DFT results

Crystal & Case & Method & Remark & Result \\
\hline
(0001) face of GaN with three quarters of its outermost gallium atoms bound to OH and the remainder to H$_{2}$O & surface O atom (bonded to 2 H and Ga; donating an H bond to Cl, donating an H bond to O; level with the adsorbate-free surface's top heavy atom) beside the adsorbed product of the step O-H* + HfCl4 → O-HfCl3* + HCl, at a coverage of 0.95/nm² & HSE06 ΔSCF on r2SCAN+rVV10 geometries & its lab check passed, but had no case like this; the slab has an unscreened polarization field; the surface is metastable, as it has a lower form; the slab's own field lowers the top's lines by roughly 0.2 eV against the substrate's; the product may have lower forms & O 1s core-electron binding energy (CEBE) from the adsorbate-free substrate's vacuum level on a scale anchored to one measured line 538.23 eV \\
(101)-oriented α-cristobalite SiO$_{2}$ with 4.9 × 10¹⁴ surface Si-CH$_{3}$ groups/cm² & O atom (in O2; bonded to O, and to Si of the surface) of reacted O2 (turned into CH3O2 (with CH3 from the slab, on Si)), at a coverage of 0.61/nm² & PBEsol ΔSCF on r2SCAN+rVV10 geometries & its lab check passed, but had no case like this; other products may be lower & O 1s core-electron binding energy (CEBE) from the adsorbate-free substrate's vacuum level on a scale anchored to one measured line 537.98 eV; O 1s chemical shift referenced to the substrate's own O 1s line 1.18 eV \\
Mo(110)-(2×1)-O (θ = 1/2, 3-fold hollow sites) & O atom (in C2H5O; bonded to C, and to 3 Mo of the surface) of reacted Si(OEt)4 (split into C6H15O3Si (on Mo and O) and C2H5O (on Mo)), at a coverage of 0.89/nm² & PBEsol ΔSCF on r2SCAN+rVV10 geometries & its lab check passed, but had no case like this; other products may be lower & binding energy E$_{b}$ of the oxygen 1s level with respect to the Fermi energy after calibration to one experimental line 532.13 eV \\
GeO$_{2}$/Ge(110) interface & mean line of the regular O atoms inside the amorphous GeO2 in a stack & HSE06 ΔSCF & one small model of the interface & E$_{VBM}$(Ge) − E$_{CL}$(O 1s), calibrated to one experimental line 531.26 eV \\